Calculated properties

crystal	case	theory	remark	segregation energy from the film's middle (negative if favorable) [eV per Ba]
free-standing ZrO2 slab (parent phase: tetragonal P42/nmc, orientation: (101), cation layers: 6)	indexed on a 3.6 × 3.6 × 5.2 Å cell, bare, doped with 1 Ba for Zr and 1 O vacancy per 45 Å² cell, dopants in the outermost cation layer	r2SCAN+rVV10	this method missed its lab check; includes the doped film's leaving its phase with the dopants in the middle	-2.509
freestanding Hf0.5Zr0.5O2 membrane with (100) faces and 6 cation layers, derived from the polar oIII polymorph (Pca2_1)	polar axis c, Hf and Zr in alternate planes, 1×2 cell, bare, doped with 1 Ba for Hf and 1 O vacancy per 51 Å² cell, dopants in the outermost cation layer at the face with the lower vacuum level before doping	PBEsol on r2SCAN+rVV10 geometries	the same calculation in r2SCAN+rVV10 missed its lab check	-2.573